FeAl2SnO6 (iron aluminum tin oxide) (P1) / r²SCAN+U / splitting between the top valence band and the next same-spin band 1.20 eV
CsZn2NpCl8 (R-3) / r²SCAN+rVV10 / splitting between the top valence band and the next same-spin band 0.10 eV / absolute energy difference between the majority- and minority-spin VBMs 1.64 eV
Tl2Np2O7 (thallium neptunium oxide) (C2/m) / r²SCAN / splitting between the top valence band and the next same-spin band 0.29 eV
Ca3Co2O7 (calcium cobalt oxide) (Cc) / r²SCAN+U / splitting between the top valence band and the next same-spin band 0.04 eV